DFT results

compound	symmetry	system	functional	formation energy [eV]
ε-HfH2	I4/mmm	neutral H vacancy, 48-atom cell, H-rich	r2SCAN	0.6